Calculated properties

crystal	system	theory	remark	energy (enthalpy) relative to AbBcA BaCcB stacking [meV per unit cell]	interlayer separation measured between the facing planes of atoms [Å]
bilayer of α-In2Se3-type In2S3 (fourfold side up) on α-In2Se3-type In2S3 (fourfold side down) in AbBcA AcBbA stacking	under a vertical pressure of 1 GPa, sites lettered from the bottom, anions in capitals	optB86b-vdW	not checked against measurements; a layer's own planes slip at some shifts, so it may keep its form only by symmetry	164.01	3.499